amorphous InGaZnO4, O vacancy (charge +1; the missing O was bonded to 1 In, 1 Ga and 1 Zn; nearest metals Ga at 1.7 Å, Zn at 2.1 Å, In at 2.2 Å, Zn at 2.8 Å and Zn at 3.0 Å) by HSE06 on r²SCAN geometries (remark: not checked against measurements; a learned potential made the glass; this form is never the stable one in HSE06) => standard deviation of the whole ESR pattern from In, Ga and H hyperfine splittings 75.7 mT, standard deviation of the whole ESR pattern from In, Ga and H hyperfine splittings (without the nucleus that adds most) 37.2 mT, participation ratio of the spin (as a share of a cell of about 170 atoms) 0.041
Si(100)-(2×1):Cl with Cl–Si–Si–Cl dimers, N atom (bonded to 2 C, and to Si of the surface) of intact adsorbed imidazole, adsorption density 0.85 nm⁻² by PBEsol ΔSCF on r²SCAN+rVV10 geometries (remark: not checked against measurements; a bond of the surface opens) => core-level N 1s binding-energy shift (relative to N bonded to 2 C in gaseous imidazole) 1.81 eV
bare W(110), inhibitor layer of butanoic acid (bound by nPrCOOH → C4H7O* + O* + ½ H2), 1.48 nm² cell, 0.7 molecules per nm² by r²SCAN+rVV10 (remark: the first product reacted further) => fraction of the surface covered by the molecules' van der Waals spheres 0.22, diameter of the widest opening 9.3 Å, mean height of the molecules' top atoms above the surface 5.1 Å
the gas-phase reaction ScMe3 + NH3 → ScMe2(NH2) + CH4 by PBE0-D3(BJ) (remark: not checked against measurements) => reaction enthalpy at 298 K -125.0 kJ/mol, reaction entropy at 298 K and 1 bar -30 J/(mol K)
Ti–N bond breaking by HF2⁻(aq) in the Ti(OH)3-NH2 cluster model of an oxidized Ti nitride surface, extra explicit waters: 3, etchant: 1 M, path: new group binds to the metal first by ωB97M-V/C-PCM//B3LYP-D4 (remark: this method missed its lab check; the metal has fewer neighbors than in many solids, so may react far more easily than its film; the metal may hold too few waters; ωB97M-V's barriers on metals are below measured ones) => Gibbs energy barrier at 25 °C (largest rise from the reactants or any minimum reached first) 17.1 kJ/mol, log10 of the Eyring rate per bond in s⁻¹ (25 °C, 1 mol/L of etchant) 9.8
amorphous In-Ga-Zn oxide (In:Ga:Zn = 5:1:6), O atom (neighbours In at 2.05 Å (which has 5 O), In at 2.15 Å (5 O), In at 2.31 Å (6 O), In at 2.54 Å (6 O); 2.59 Å from the defect) at an O vacancy (charge +2; the missing O was bonded to 3 In and 1 Zn; nearest metals In at 2.4 Å, In at 2.5 Å, Zn at 2.7 Å, In at 2.9 Å and Zn at 3.1 Å) by r²SCAN (remark: such values missed their lab check; a learned potential made the glass; the sign means little, as η is near 1) => quadrupole coupling C_Q of ¹⁷O 3.73 MHz, field-gradient asymmetry η 0.94
trisilylamine adsorbed on bare NiSi(010), in the setting Pnma, whose b is the shortest axis, coverage 0.89 per nm², reacted: split into Si3NH7 (on Ni and Si), H (on Si) and H (on Ni), 2 Si-H bonds opened by rev-vdW-DF2 (remark: not checked against measurements; the thin slab distorts; the surface is metastable, as it has a lower form; other products may be lower) => reactive adsorption energy from the gas (negative if exothermic) -2.49 eV
gadolinium-doped tetragonal HfO2 (space group P42/nmc) with Gd on 6.25% of its cation sites and compensating vacancies on 1.56% of its O sites, in-plane cell vectors of the polar phase's (001) plane scaled by -1% biaxial strain, own orientation of lowest energy, one special quasi-random Hf30Gd2O63 cell by r²SCAN+rVV10 (remark: not checked against measurements; the tetragonal cell is distorted, and is tetragonal only on average; the atoms moved further after the cell was relaxed, which leaves some stress) => shortest edge of the pseudocubic cell 4.986 Å, middle edge of the pseudocubic cell 5.100 Å, longest edge of the pseudocubic cell 5.198 Å
MoO2Cl2 on Mo(110) with 8.0 preadsorbed Cl atoms per nm², lateral cell area: 1.12 nm² by RPBE//rev-vdW-DF2 (remark: the same calculation in rev-vdW-DF2 missed its lab check on clean surfaces; the layer rearranges into a higher form than its reference, and a lower one may exist; it may split as it lands) => change in adsorption energy from the clean surface (positive if weaker) 4.14 eV
Na–Pd pair (neutral atoms, isolated), lowest electronic state identified by scalar-relativistic r²SCAN => highest occupied orbital energy (0.2 Å apart) -5.04 eV, highest occupied orbital energy (0.25 Å apart) -4.92 eV, highest occupied orbital energy (0.3 Å apart) -4.81 eV, highest occupied orbital energy (0.35 Å apart) -4.67 eV, highest occupied orbital energy (0.4 Å apart) -3.79 eV, highest occupied orbital energy (0.45 Å apart) -4.34 eV
NH2-terminated α-cristobalite SiO2(101) (4.9 NH2/nm²), band of the antisymmetric C-H stretch of CH3 bonded to N (the higher in wavenumber of 2 such; 2 modes per cell) at the reacting site after the step N-H* + Hf(NEtMe)4 → N-Hf(NEtMe)3* + HNEtMe, A_cell = 1.6 nm² by GGA-PBEsol (remark: not checked against measurements; one of several forms of this termination; the product may have lower forms; rough, from few k-points) => infrared intensity (per cell, summed over both in-plane directions) 30 km/mol
rhombohedral AlLaO3 (R-3c, rhombohedral), migration of the Cu interstitial, path: the lowest for long-range travel, charge +1 by GGA-PBEsol (remark: rough, as the host's stress is far from linear; a rival form or path lies close; an unconfirmed saddle; not checked against measurements) => migration volume (positive if pressure raises the barrier) 3.5 Å³, slope of the migration barrier with tensile biaxial strain in the (001) plane -13 meV/%, slope of the migration barrier with tensile strain under uniaxial stress along [100] (minimum over orientations) -5 meV/%, slope of the migration barrier with tensile strain under uniaxial stress along [100] (maximum over orientations) 3 meV/%